{"formula": "gas-phase dissociation Hf(NMe2)3(OEt) → Hf(NMe2)3 + OEt", "xc": "PBE0-D3(BJ)//ωB97X-D3(BJ)", "remark": "not checked against measurements; a structure keeps a stray imaginary mode", "bond strength (BDE, 0 K) [eV]": 5.04}
{"formula": "cleavage of the SiHClBr–Br bond in gas-phase SiHClBr2", "xc": "CCSD(T)//ωB97X-D3(BJ)", "remark": "not checked against measurements", "bond strength (BDE, 0 K) [eV]": 3.91}
{"formula": "the gas-phase dissociation SiHCl2I → SiHCl2 + I", "xc": "ωB97M-V//ωB97X-D3(BJ)", "remark": "not checked against measurements", "bond strength (BDE, 0 K) [eV]": 3.12}
{"formula": "cleavage of the Rh(CO)3–Cl bond in gas-phase RhCl(CO)3", "xc": "B2GP-PLYP-D3(BJ)//ωB97X-D3(BJ)", "remark": "not checked against measurements", "bond strength (BDE, 0 K) [eV]": 3.59}